First-principles data

crystal	system	functional	remark	initial-state O 1s core-level binding energy shift relative to the O average in the defect-free film [eV]	O 1s binding energy shift without final-state effects, relative to the same atom in the absence of the defect [eV]
a-InGaZnO (In:Ga:Zn = 2:2:1)	O atom (bonded to 2 Ga and 1 Zn; 2.87 Å from the defect) at interstitial H (charge -1; as H on metal; nearest metals Ga at 1.8 Å, Zn at 1.9 Å, In at 2.0 Å, Ga at 3.3 Å and Zn at 3.7 Å)	DFT-r2SCAN	not checked against measurements; a learned potential made the glass; usually not the lowest form at this charge; without the cell's charged background, about 0.2 eV higher per unit of positive charge; with the core hole its sign may differ	-0.60	-0.06
amorphous InGaZnO4 (cooled at 3 K/ps)	O atom (bonded to 1 In and 2 Ga; 3.00 Å from the defect) at an O vacancy holding one H (charge +1; as H on metal; the missing O was bonded to 2 In, 1 Ga and 1 Zn; nearest metals Ga at 1.6 Å, Zn at 2.0 Å, In at 2.2 Å, In at 2.6 Å and Zn at 3.3 Å)	DFT-r2SCAN	not checked against measurements; a learned potential made the glass; without the cell's charged background, about 0.2 eV higher per unit of positive charge; with the core hole its sign may differ	0.06	0.22
a-GaZnO (Ga:Zn = 1:5)	O atom (bonded to 1 Ga and 3 Zn; 3.43 Å from the defect) at interstitial H (charge +1; as a hydroxyl; nearest metals Ga at 2.3 Å, Zn at 2.6 Å, Ga at 2.7 Å, Zn at 2.9 Å and Zn at 3.1 Å)	DFT-r2SCAN	not checked against measurements; a learned potential made the glass; without the cell's charged background, about 0.2 eV higher per unit of positive charge; with the core hole its sign may differ	0.33	0.13
amorphous In-Ga-Zn oxide (In:Ga:Zn = 4:2:3)	O atom (neighbours Ga at 1.87 Å (which has 4 O), Ga at 1.90 Å (4 O), Zn at 2.10 Å (4 O), In at 2.38 Å (5 O); 2.35 Å from the defect) at interstitial H (charge -1; as H on metal; nearest metals In at 1.9 Å, In at 1.9 Å, Ga at 2.8 Å, Ga at 2.9 Å and In at 3.2 Å)	DFT-r2SCAN	not checked against measurements; a learned potential made the glass; usually not the lowest form at this charge; without the cell's charged background, about 0.2 eV higher per unit of positive charge; with the core hole its sign may differ	0.17	-0.52
a-InGaZnO (In:Ga:Zn = 1:2:1)	O atom (bonded to 3 Ga; 2.72 Å from the defect) at an O vacancy (charge 0; the missing O was bonded to 3 Ga; nearest metals Ga at 1.6 Å, Ga at 1.8 Å, Ga at 2.4 Å, Zn at 2.7 Å and Ga at 3.5 Å)	DFT-r2SCAN	not checked against measurements; a learned potential made the glass; with the core hole its sign may differ	0.38	0.41
a-InGaZnO (In:Ga:Zn = 3:1:2)	O atom (bonded to 3 In and 1 Zn; 3.38 Å from the defect) at interstitial H (charge -1; as a hydroxyl; nearest metals Zn at 2.2 Å, In at 2.4 Å, In at 2.6 Å, In at 2.7 Å and Ga at 3.0 Å)	DFT-r2SCAN	not checked against measurements; a learned potential made the glass; metals trap two of the electrons, and in HSE06 such forms are almost never as stable as charge +1; without the cell's charged background, about 0.2 eV higher per unit of positive charge; with the core hole its sign may differ	-0.22	-0.17
a-InGaZnO (In:Ga:Zn = 2:1:1)	O atom (bonded to 3 In and 1 Zn; 3.66 Å from the defect) at interstitial H (charge +1; as a hydroxyl; nearest metals In at 2.6 Å, Ga at 2.6 Å, In at 2.7 Å, Ga at 2.8 Å and In at 2.8 Å)	DFT-r2SCAN	not checked against measurements; a learned potential made the glass; without the cell's charged background, about 0.2 eV higher per unit of positive charge; with the core hole its sign may differ	0.19	0.09
In2O3 in the amorphous state	O atom (bonded to 4 In; 3.14 Å from the defect) at interstitial H (charge +1; as a hydroxyl; nearest metals In at 2.5 Å, In at 2.5 Å, In at 2.6 Å, In at 2.7 Å and In at 2.8 Å)	DFT-r2SCAN	not checked against measurements; a learned potential made the glass; without the cell's charged background, about 0.2 eV higher per unit of positive charge; with the core hole its sign may differ	0.01	0.10
amorphous Ga2O3	O atom (bonded to 3 Ga; 3.18 Å from the defect) at an O vacancy holding one H (charge -1; as H on metal; the missing O was bonded to 3 Ga; nearest metals Ga at 1.3 Å, Ga at 1.6 Å, Ga at 2.6 Å, Ga at 3.5 Å and Ga at 3.5 Å)	DFT-r2SCAN	not checked against measurements; a learned potential made the glass; metals trap two of the electrons, and in HSE06 such forms are almost never as stable as charge +1; without the cell's charged background, about 0.2 eV higher per unit of positive charge; with the core hole its sign may differ	-0.33	-0.20
amorphous In-Ga-Zn oxide (In:Ga:Zn = 1:3:2)	O atom (bonded to 3 Ga; 2.80 Å from the defect) at an O vacancy (charge +2; the missing O was bonded to 3 Ga; nearest metals Ga at 1.9 Å, Ga at 1.9 Å, Ga at 2.4 Å, Zn at 2.7 Å and Zn at 3.1 Å)	DFT-r2SCAN	not checked against measurements; a learned potential made the glass; without the cell's charged background, about 0.2 eV higher per unit of positive charge; with the core hole its sign may differ	0.15	0.48
a-InGaZnO (In:Ga:Zn = 4:1:1)	O atom (bonded to 2 In and 2 Ga; 2.98 Å from the defect) at an O vacancy (charge 0; the missing O was bonded to 2 In and 2 Ga; nearest metals Ga at 1.5 Å, Ga at 1.7 Å, In at 2.3 Å, In at 2.4 Å and Ga at 3.4 Å)	DFT-r2SCAN	not checked against measurements; a learned potential made the glass; the structure isn't a minimum in HSE06; with the core hole its sign may differ	0.57	-0.12
a-InGaZnO (In:Ga:Zn = 5:1:3)	O atom (bonded to 2 In and 1 Ga; 2.76 Å from the defect) at an O vacancy holding one H (charge +1; as H on metal; the missing O was bonded to 1 Ga and 2 Zn; nearest metals Ga at 1.9 Å, Zn at 2.0 Å, Zn at 2.3 Å, In at 3.0 Å and Ga at 3.4 Å)	DFT-r2SCAN	not checked against measurements; a learned potential made the glass; without the cell's charged background, about 0.2 eV higher per unit of positive charge; with the core hole its sign may differ	0.60	0.18
amorphous In-Ga-Zn oxide (In:Ga:Zn = 1:1:2)	O atom (bonded to 1 In, 1 Ga and 1 Zn; 3.81 Å from the defect) at interstitial H (charge -1; as a hydroxyl; nearest metals Zn at 2.5 Å, In at 2.6 Å, Zn at 2.6 Å, Zn at 2.9 Å and Zn at 3.0 Å)	DFT-r2SCAN	not checked against measurements; a learned potential made the glass; it may ionize in a larger cell; metals trap two of the electrons, and in HSE06 such forms are almost never as stable as charge +1; includes a lasting rearrangement of the glass; without the cell's charged background, about 0.2 eV higher per unit of positive charge; with the core hole its sign may differ	-0.18	0.02
a-InGaZnO (In:Ga:Zn = 10:1:1)	O atom (neighbours Zn at 1.94 Å (which has 4 O), In at 2.15 Å (4 O), In at 2.21 Å (5 O), In at 2.30 Å (5 O); 2.46 Å from the defect) at an O vacancy holding two H (charge 0; as two H on metals; the missing O was bonded to 3 In; nearest metals In at 1.7 Å, In at 2.3 Å, In at 2.3 Å, In at 3.1 Å and In at 3.6 Å)	DFT-r2SCAN	not checked against measurements; a learned potential made the glass; with the core hole its sign may differ	0.41	0.35
a-InGaZnO (In:Ga:Zn = 1:3:6)	O atom (neighbours Zn at 1.85 Å (which has 3 O), Zn at 1.90 Å (4 O), Zn at 1.94 Å (4 O); 2.81 Å from the defect) at an O vacancy (charge 0; the missing O was bonded to 1 In, 1 Ga and 1 Zn; nearest metals Ga at 1.7 Å, In at 1.8 Å, Zn at 2.5 Å, Zn at 3.3 Å and Zn at 3.5 Å)	DFT-r2SCAN	not checked against measurements; a learned potential made the glass; with the core hole its sign may differ	-0.17	0.52
a-InZnO (In:Zn = 2:1)	O atom (bonded to 1 In and 2 Zn; to 2 In and 2 Zn without the defect; 3.34 Å from the defect) at an O vacancy (charge +2; the missing O was bonded to 3 In; nearest metals In at 2.2 Å, In at 2.4 Å, In at 2.6 Å, In at 3.2 Å and Zn at 3.3 Å)	DFT-r2SCAN	not checked against measurements; a learned potential made the glass; without the cell's charged background, about 0.2 eV higher per unit of positive charge; with the core hole its sign may differ	0.10	0.20
a-InGaO (In:Ga = 1:1)	O atom (bonded to 2 In and 1 Ga; 2.82 Å from the defect) at an O vacancy holding two H (charge 0; as two H on metals; the missing O was bonded to 2 In and 1 Ga; nearest metals Ga at 1.9 Å, In at 2.1 Å, In at 2.2 Å, Ga at 3.6 Å and In at 3.7 Å)	DFT-r2SCAN	not checked against measurements; a learned potential made the glass; with the core hole its sign may differ	0.01	-0.10
amorphous In-Ga-Zn oxide (In:Ga:Zn = 2:1:3)	O atom (bonded to 4 In; 3.76 Å from the defect) at an O vacancy holding two H (charge 0; as two H on metals; the missing O was bonded to 1 In and 2 Zn; nearest metals Zn at 2.2 Å, In at 2.2 Å, Zn at 2.4 Å, In at 2.9 Å and Zn at 3.2 Å)	DFT-r2SCAN	not checked against measurements; a learned potential made the glass; with the core hole its sign may differ	0.07	0.03
a-InGaO (In:Ga = 1:5)	O atom (bonded to 3 Ga; 3.97 Å from the defect) at an O vacancy holding one H (charge -1; as H on metal; the missing O was bonded to 1 In and 3 Ga; nearest metals Ga at 1.5 Å, Ga at 2.1 Å, Ga at 2.1 Å, In at 2.3 Å and In at 3.5 Å)	DFT-r2SCAN	not checked against measurements; a learned potential made the glass; metals trap two of the electrons, and in HSE06 such forms are almost never as stable as charge +1; without the cell's charged background, about 0.2 eV higher per unit of positive charge; with the core hole its sign may differ	-0.10	-0.07
a-InGaZnO (In:Ga:Zn = 3:1:1)	O atom (bonded to 4 In; 2.59 Å from the defect) at interstitial H (charge -1; as a hydroxyl; nearest metals In at 2.5 Å, Zn at 2.7 Å, In at 2.7 Å, In at 2.8 Å and In at 3.1 Å)	DFT-r2SCAN	not checked against measurements; a learned potential made the glass; it may ionize in a larger cell; metals trap two of the electrons, and in HSE06 such forms are almost never as stable as charge +1; includes a lasting rearrangement of the glass; without the cell's charged background, about 0.2 eV higher per unit of positive charge; with the core hole its sign may differ	-0.02	-0.11
a-InGaZnO (In:Ga:Zn = 1:4:1)	O atom (bonded to 3 Ga; 3.44 Å from the defect) at an O vacancy (charge +2; the missing O was bonded to 1 In and 2 Ga; nearest metals Ga at 1.7 Å, Ga at 2.1 Å, In at 2.8 Å, Zn at 3.0 Å and Ga at 3.4 Å)	DFT-r2SCAN	not checked against measurements; a learned potential made the glass; without the cell's charged background, about 0.2 eV higher per unit of positive charge; with the core hole its sign may differ	0.86	-0.08
amorphous In-Ga oxide (In:Ga = 1:2)	O atom (of a hydroxyl; neighbours In at 2.09 Å (which has 5 O), In at 2.15 Å (6 O); H at 0.977 Å; 0.98 Å from the defect) at an O vacancy holding two H (charge +2; as one H on metal and a hydroxyl; the missing O was bonded to 1 In and 2 Ga; nearest metals Ga at 1.8 Å, In at 2.1 Å, Ga at 2.2 Å, In at 3.3 Å and Ga at 3.6 Å)	DFT-r2SCAN	not checked against measurements; a learned potential made the glass; the structure isn't a minimum in HSE06; without the cell's charged background, about 0.2 eV higher per unit of positive charge; with the core hole its sign may differ	0.05	0.87